DFT results

Compound  Symmetry  Method  Shear modulus [GPa]  Young's modulus [GPa]
Ir8Co  I4/mmm, no. 139  DFT (r2SCAN)  214  533